HSE06 run on LiScPdSn(110) surface [F4̄3m], 6.8 Å film (remark: doubtful) finished: work function = 2.9 eV
r2SCAN+rVV10 run on Ag2Zn8Ga [C2/m], (001) surface, 6.3 Å film finished: surface energy = 1.2 J/m2
PBEsol run on Ba₃SiO₅ [I4/mcm], Mo atom occupying a Si lattice site, 1 in 4 finished: net spin moment of the cell = 2 μB
PBEsol run on K₄Zr₅O₁₂ [P3̄m1], Cs atom occupying a K lattice site (site 2 of 2), 1 in 8 finished: theoretical widest gap near the Fermi level = 3.204 eV, theoretical gap between filled and empty levels = 3.204 eV